formula & case & functional & remark & ⁶⁷Zn quadrupole coupling C_Q (eQV_zz/h) [MHz] \\
\hline
amorphous indium zinc oxide with an atomic In:Zn ratio of 1:3 & Zn atom (bonded to 4 O; 3.51 Å from the defect) at an O vacancy (charge 0; the missing O was bonded to 1 In and 3 Zn; nearest metals Zn at 1.7 Å, In at 1.9 Å, Zn at 2.1 Å, Zn at 2.4 Å and Zn at 3.2 Å) & LAK on r2SCAN geometries & such values missed their lab check; a learned potential made the glass; it may ionize in a larger cell; the sign means little, as η is near 1 & 18.7 \\
amorphous In-Ga-Zn-O (In:Ga:Zn = 1:3:2) & Zn atom (bonded to 3 O and 1 H; to 4 O without the defect; 1.71 Å from the defect) at an O vacancy holding two H (charge 0; as two H on metals; the missing O was bonded to 2 Ga and 1 Zn; nearest metals Ga at 1.9 Å, Ga at 2.0 Å, Zn at 2.2 Å, Ga at 3.1 Å and Ga at 3.2 Å) & LAK on r2SCAN geometries & such values missed their lab check; a learned potential made the glass & 19.8 \\
amorphous InGaZnO$_4$ quenched at 3 K/ps & Zn atom (bonded to 4 O; 2.54 Å from the defect) at interstitial H (charge +1; as a hydroxyl; nearest metals Zn at 2.4 Å, Zn at 2.5 Å, In at 2.7 Å, Ga at 2.7 Å and Zn at 2.8 Å) & LAK on r2SCAN geometries & such values missed their lab check; a learned potential made the glass; includes a lasting rearrangement of the glass & -16.2 \\
amorphous In-Ga-Zn-O (In:Ga:Zn = 5:1:6) & Zn atom (bonded to 4 O and 1 H; to 5 O without the defect; 1.68 Å from the defect) at an O vacancy holding one H (charge -1; as H on metal; the missing O was bonded to 2 In and 2 Zn; nearest metals In at 1.6 Å, In at 1.9 Å, In at 2.5 Å, Zn at 2.5 Å and Zn at 2.8 Å) & HSE06 on r2SCAN geometries & such values missed their lab check; a learned potential made the glass; it may ionize in a larger cell; metals trap two of the electrons, and in HSE06 such forms are almost never as stable as charge +1; includes a lasting rearrangement of the glass & 12.4 \\